[HISS] rutile TiO2, substitutional ruthenium on the titanium site (Ru_Ti), μ_tot(q = +3) = 1 μB, μ_tot(q = +2) = 2 μB (remark: the carrier changes its orbital on the way; depends on the cell's size; from an extrapolated curve; such barriers missed their lab check, and real ones can be far lower): classical e⁻ capture barrier (CCD curve crossing, q_initial = +3) = 2.40 eV
[HSE06] diamond cubic Si (Fd-3m), C on Si's site next to interstitial Na, net spin 0 μB at charge +1 and 1 μB at charge 0 (remark: one charge is never the lowest (negative U); the pair isn't bound at some charges; one vibration describes it poorly; such barriers missed their lab check, and real ones can be far lower): hole capture barrier Eb (classical, CCD, initial charge state q = 0) = 0.00 eV
[DD-r2SCAN] ZnO, pair made of substitutional nitrogen on the oxygen site and a missing zinc atom (N_O–v_Zn), total spin moment of 1 μB in the 0 charge state and 2 μB in the -1 charge state, with a metastable structure in the 0 charge state (remark: one charge is never the lowest (negative U); may be a broken-symmetry spin state; the carrier's state changes on the way, so the curve is extrapolated; the carrier changes its orbital on the way; from an extrapolated curve; such barriers missed their lab check, and real ones can be far lower): classical e⁻ capture barrier (CCD curve crossing, q_initial = 0) = 0.28 eV
[r²SCAN] baddeleyite (ZrO2), substitutional palladium on the zirconium site (Pd_Zr), μ_tot(q = -2) = 0 μB, μ_tot(q = -3) = 1 μB (remark: the host also self-traps holes; such barriers missed their lab check, and real ones can be far lower): hole capture barrier Eb (classical, CCD, initial charge state q = -3) = 1.46 eV, Eb (Marcus), hole capture, q = -3 = 1.38 eV
[HISS] HfZrO4 (Pc), Mg on Hf's site next to a vacancy of O, on the O site with 2 Hf + 2 Zr neighbours at a mean 2.19 Å, net spin 1 μB at charge -1 and 0 μB at charge -2, in a metastable form at charge -1 (remark: such barriers missed their lab check, and real ones can be far lower): classical e⁻ capture barrier (CCD curve crossing, q_initial = -1) = 0.08 eV, Marcus activation energy for electron capture by the defect in charge state -1 = 0.06 eV
[DD-r2SCAN] monoclinic HfO2 (P21/c, no. 14), pair made of substitutional titanium on the hafnium site and a missing oxygen atom (Ti_Hf–v_O), O site, CN = 3 (Hf), d_avg = 2.08 Å, M = 0 μB (q = +2), 1 μB (q = +1) (remark: the host also self-traps holes; such barriers missed their lab check, and real ones can be far lower): hole capture barrier Eb (classical, CCD, initial charge state q = +1) = 1.35 eV, Eb (Marcus), hole capture, q = +1 = 1.23 eV
[HISS] zinc-blende GaAs (F-43m), Pd on Ga's site, net spin 2 μB at charge -1 and 1 μB at charge -2 (remark: the spin is unsure; from an extrapolated curve; such barriers missed their lab check, and real ones can be far lower): classical e⁻ capture barrier (CCD curve crossing, q_initial = -1) = 0.20 eV, hole capture barrier Eb (classical, CCD, initial charge state q = -2) = 1.98 eV
[HISS] corundum (Al2O3), substitutional germanium on the aluminum site (Ge_Al), μ_tot(q = 0) = 1 μB, μ_tot(q = -1) = 0 μB (remark: one charge is never the lowest (negative U); such barriers missed their lab check, and real ones can be far lower): classical e⁻ capture barrier (CCD curve crossing, q_initial = 0) = 0.33 eV, Marcus activation energy for electron capture by the defect in charge state 0 = 0.36 eV, Eb (Marcus), hole capture, q = -1 = 2.16 eV
[HISS] 4H-SiC (P63mc), N on C's site next to O on C's site, on the hexagonal site of C and the hexagonal site of C, net spin 1 μB at charge +2 and 0 μB at charge +1, in a metastable form at charge +1 (remark: the pair isn't bound at some charges; such barriers missed their lab check, and real ones can be far lower): hole capture barrier Eb (classical, CCD, initial charge state q = +1) = 0.18 eV, Eb (Marcus), hole capture, q = +1 = 0.41 eV
[HISS] low quartz (SiO2), pair made of substitutional sulfur on the oxygen site and substitutional zirconium on the silicon site (S_O–Zr_Si), total spin moment of 0 μB in the +2 charge state and 1 μB in the +1 charge state, with a metastable structure in the +2 charge state (remark: it has rearranged away from the named sites; a lower electronic state was found; one vibration describes it poorly; from an extrapolated curve; such barriers missed their lab check, and real ones can be far lower): classical e⁻ capture barrier (CCD curve crossing, q_initial = +2) = 2.32 eV
[r²SCAN] CuAu-type In0.5Ga0.5As, substitutional rhenium on the gallium site (Re_Ga), μ_tot(q = +1) = 1 μB, μ_tot(q = 0) = 0 μB (remark: one charge would lose its carrier to a band; such barriers missed their lab check, and real ones can be far lower): classical e⁻ capture barrier (CCD curve crossing, q_initial = +1) = 0.02 eV, Marcus activation energy for electron capture by the defect in charge state +1 = 0.02 eV, hole capture barrier Eb (classical, CCD, initial charge state q = 0) = 0.26 eV, Eb (Marcus), hole capture, q = 0 = 0.23 eV
[HSE06] hexagonal GeO2, substitutional titanium on the germanium site (Ti_Ge), μ_tot(q = +1) = 1 μB, μ_tot(q = 0) = 0 μB (remark: the same atoms are lower as another defect; such barriers missed their lab check, and real ones can be far lower): classical e⁻ capture barrier (CCD curve crossing, q_initial = +1) = 2.41 eV
[DD-r2SCAN] β-Ga2O3 (C2/m, no. 12), substitutional phosphorus on the oxygen site (P_O), O site surrounded by 3 Ga atoms averaging 1.87 Å away, m_tot(q = +2) = 1 μB, m_tot(q = +1) = 0 μB, q = +2 not in its ground-state configuration (remark: one charge is never the lowest (negative U); the host also self-traps holes; from an extrapolated curve; such barriers missed their lab check, and real ones can be far lower): hole capture barrier Eb (classical, CCD, initial charge state q = +1) = 0.11 eV
[HISS] β-Si3N4, pair made of a missing nitrogen atom and a hydrogen interstitial defect (v_N–H_i), N site surrounded by 3 Si atoms averaging 1.73 Å away, m_tot(q = +1) = 1 μB, m_tot(q = 0) = 0 μB, q = +1 not in its ground-state configuration (remark: one charge is never the lowest (negative U); from an extrapolated curve; such barriers missed their lab check, and real ones can be far lower): classical e⁻ capture barrier (CCD curve crossing, q_initial = +1) = 2.04 eV
[DD-r2SCAN] InGaZnO4 (P2/m, no. 10), pair made of a zinc antisite on the gallium site and a missing gallium atom (Zn_Ga–v_Ga), no cation disorder, net spin moment 0 μB in charge state -2 and 1 μB in charge state -3, charge state -2 being a metastable configuration (remark: one charge is never the lowest (negative U); may be a broken-symmetry spin state; the pair isn't bound at some charges; the carrier changes its orbital on the way; from an extrapolated curve; such barriers missed their lab check, and real ones can be far lower): hole capture barrier Eb (classical, CCD, initial charge state q = -3) = 0.18 eV
[DD-r2SCAN] AlN, substitutional sulfur on the nitrogen site (S_N), μ_tot(q = +1) = 0 μB, μ_tot(q = 0) = 1 μB (remark: from an extrapolated curve; such barriers missed their lab check, and real ones can be far lower): classical e⁻ capture barrier (CCD curve crossing, q_initial = +1) = 0.04 eV, Marcus activation energy for electron capture by the defect in charge state +1 = 0.05 eV
[HSE06] bixbyite In2O3 (Ia-3), Ti on In's site next to a vacancy of O, on the In site with 6 O neighbours at a mean 2.19 Å, net spin 1 μB at charge +2 and 0 μB at charge +1, in a metastable form at charge +1 (remark: a lower state was found; one charge is never the lowest (negative U); the pair isn't bound at some charges; from an extrapolated curve; such barriers missed their lab check, and real ones can be far lower): classical e⁻ capture barrier (CCD curve crossing, q_initial = +2) = 0.08 eV, Marcus activation energy for electron capture by the defect in charge state +2 = 0.10 eV
[r²SCAN] HfSiO4 (I41/amd), Mn on Hf's site, net spin 3 μB at charge 0 and 4 μB at charge -1 (remark: from an extrapolated curve; such barriers missed their lab check, and real ones can be far lower): hole capture barrier Eb (classical, CCD, initial charge state q = -1) = 0.00 eV, Eb (Marcus), hole capture, q = -1 = 0.00 eV
[HSE06] diamond-cubic Ge (Fd-3m), Si on Ge's site next to a vacancy of Ge, net spin 0 μB at charge 0 and 1 μB at charge -1, in a metastable form at charge -1 (remark: the spin is unsure; the pair isn't bound at some charges; depends on the cell's size; from an extrapolated curve; such barriers missed their lab check, and real ones can be far lower): hole capture barrier Eb (classical, CCD, initial charge state q = -1) = 0.22 eV
[DD-r2SCAN] cubic BN, hydrogen interstitial defect (H_i), total spin moment of 1 μB in the 0 charge state and 0 μB in the -1 charge state, with a metastable structure in the 0 charge state (remark: such barriers missed their lab check, and real ones can be far lower): classical e⁻ capture barrier (CCD curve crossing, q_initial = 0) = 1.29 eV, Marcus activation energy for electron capture by the defect in charge state 0 = 0.12 eV, Eb (Marcus), hole capture, q = -1 = 1.06 eV